DFT results

Within HSE06 + Boltzmann transport with a constant mean free path, D019 Ni3Sn (r2SCAN-relaxed structure) (remark: the same calculation in r2SCAN missed its lab check; the mean Hall coefficient's sign depends on the scattering that is assumed; so anisotropic that a polycrystal's value can lie far from the mean) is found to have an ordinary weak-field Hall coefficient at 295 K (negative if electron-like) (field along a) of -2.65 ×10⁻¹⁰ m³/C, an ordinary weak-field Hall coefficient at 295 K (negative if electron-like) (field along c) of 0.281 ×10⁻¹⁰ m³/C and an ordinary weak-field Hall coefficient at 295 K (negative if electron-like) (averaged over directions) of -1.67 ×10⁻¹⁰ m³/C.